{"compound": "ZrIr6Al5", "space_group": "Cmmm", "system": "(010) surface, 12.5 Å film", "method": "r2SCAN", "surface energy [J/m2]": 2.4}